ScAsS3 in Pnma, no. 62, Bi atom occupying an As lattice site (Bi_{As}), 1 out of 8 by rVV10 -> energy of substitution -0.73 eV
ordered W0.5Mo0.5S0.5Te1.5 in Pm, no. 6, neutral missing S atom (v_{S}) (next to 2 Mo and 1 W), relative to the pure elements, supercell of 24 atoms by PET-MAD-S 1.6 (machine-learned potential) (remark: doubtful: it includes the strain energy of another functional's geometry) -> E_f 3.58 eV
Al2Ga4PSb5 in R3, no. 146 by PET-OMat-S (machine-learned potential) -> ΔEf -0.16 eV atom⁻¹
(001) Ag2Pd surface in Pnma, no. 62, 9.1-Å-thick slab by r²SCAN -> specific surface energy 1.15 J m-2
Cu2BSe3 in Cmc21 by r²SCAN -> unit cell dimension a 11.06 angstrom, lattice parameter b 6.455 angstrom, c-axis lattice parameter 6.082 angstrom, calculated density 5.736 g/cc, avg. NN distance rNN 2.154 angstrom, minimum distance between any two atoms 2.049 angstrom
ordered Ga0.875Al0.125P0.375As0.625 in Cm, no. 8 by GLLB-SC -> calculated widest band gap in the vicinity of the Fermi level 1.730 eV, calculated E_LUMO − E_HOMO 1.730 eV
In4Au3 in I-43d, no. 220, neutral missing In atom (v_{In}), supercell size: 28 atoms by r2SCAN+SOC (remark: doubtful) -> electronic DOS in a window of about ±0.4 eV centered on the Fermi energy 0.309 states/eV per atom
RhLi3H4 in Cmcm, no. 63, Ni atom occupying a Rh lattice site (Ni_{Rh}), 1 out of 8 by r²SCAN -> energy of substitution 1.25 eV